DFT results

According to mBEEF, AlB2-type CaSi2 in P6/mmm (at 10 GPa) has a calculated electronic band gap of 0.00 eV. Measurements on CaSi2 (Cc type, tetragonal) at ambient pressure find a band gap of 0 eV (a metal, no gap).
According to optB86b-vdW, monoclinic MgZn5S2Se4 in Cm (-1.5% uniaxial strain along [001]) has a calculated electronic band gap of 1.58 eV.
At the GGA-PBEsol level, triclinic InAu2AsS4 in P1 (on the lattice of InAu2AsSe4) shows a lowest optical phonon frequency at Γ (imaginary shown as negative) of 28.72 cm^-1, an average high-frequency dielectric constant of 7.979 and a static refractive index n(0) averaged over directions of 2.825.
At the PET-OMAD-S+D3(BJ) (machine-learned potential) level, HfSe2Br2 in C2/m shows a lowest optical phonon frequency at Γ (imaginary shown as negative) of 63.15 cm^-1.
According to r²SCAN, AuLiCuPSe4 in I-4 has a Γ-point frequency of the computational cell's topmost phonon branch of 382.7 cm^-1.
At the r²SCAN level, orthorhombic MgPt5 in Cmmm shows a density of 18.20 g cm⁻³, a mean nearest-neighbor separation of 2.746 angstrom, a unit-cell parameter a of 3.933 angstrom, a lattice parameter b of 11.93 angstrom, a c-axis lattice parameter of 3.888 angstrom and an average distance from the Pt site to its 12 nearest neighbors of 2.783 angstrom.
According to GGA-PBEsol, CaO2 in C2/c (+3% uniaxial strain along [010]) (remark: without LO-TO splitting) has a highest optical phonon frequency at Γ of 886 cm^-1.
At the r²SCAN level, WPd3 in I4/mmm (on the lattice of NbPd3) shows a mean nearest-neighbor separation of 2.759 angstrom and an average distance from the W site to its 12 nearest neighbors of 2.785 angstrom.
According to r²SCAN, rhombohedral InCrO2 in R-3m (+1% biaxial strain in the (11-20) plane) (remark: doubtful) has a spin polarization P close to the Fermi level of 10.80 %.
According to MACE-MPA-0 (machine-learned potential), TiSi2C3 in P3m1 (at 5 GPa) has an atomic volume of 11.1 Å^3/atom.
According to GGA-PBEsol, tetragonal CaAl2Te4 in P4/nbm (-1% biaxial strain in the (001) plane) has a lowest optical phonon frequency at Γ (imaginary shown as negative) of 52.97 cm^-1.
According to HSE, hexagonal YAuSi in P-6m2 has a N(E) within ~0.2 eV of E_F of 0.366 states/eV per atom and a mean Fermi velocity ⟨v_F⟩ of 7.467 10⁵ m/s.